Ni2AlSi (P63/mmc); r2SCAN; C11: 349 GPa; C12: 127 GPa; C13: 107 GPa; C33: 274 GPa; C44: 84.1 GPa
LaCeO2Se (P3m1); r2SCAN; VB effective density of states at 300 K: 1.5e+21 per cm³; separation of the two highest valence bands in the VBM spin channel: 2.05 eV; absolute energy difference between the majority- and minority-spin VBMs: 2.00 eV
CmMnSbO (P4/nmm); r2SCAN; electric field gradient V_zz at Mn: 1.33 ×10²¹ V/m²; Mn-site field-gradient asymmetry parameter: 0.16; Mn NQCC (absolute value): 10.6 MHz; Mn NQR frequency ν_NQR (highest line): 3.18 MHz; electric field gradient V_zz at Sb: -2.96 ×10²¹ V/m²; Sb-site field-gradient asymmetry parameter: 0.12
RbFe(HPO3)2 (P63mc); HSE06; max abs(m) in Fe atomic spheres: 4.13 μ_B
Ti2NbMo3 (Cmmm); r2SCAN; Ti 3d electron count per atom (filled states): 2.8; occupied Ti 3d band center relative to the Fermi level: -1.39 eV; Nb 4d electron count per atom (filled states): 4.3; occupied Nb 4d band center relative to the Fermi level: -2.10 eV; Mo 4d electron count per atom (filled states): 5.4; occupied Mo 4d band center relative to the Fermi level: -1.78 eV
Tl3AuO6 (P-1); r2SCAN; volume-specific absorption cross-section σ_abs/V of a small sphere in H₂O (400–700 nm): 7.7 μm²/μm³; volume-specific absorption cross-section σ_abs/V of a small sphere in H₂O (700–1350 nm): 1.4 μm²/μm³
HfCoAl (P-62m); r2SCAN; imaginary part of the interband dielectric function at 3 eV: 17; imaginary part of the interband dielectric function at 5 eV: 8.5
LaNi2Ga (Pmma); r2SCAN; Ga 4s electron count per atom (filled states): 1.2; occupied Ga 4s band center relative to the Fermi level: -6.68 eV; Ga 4p electron count per atom (filled states): 2.2; occupied Ga 4p band center relative to the Fermi level: -2.49 eV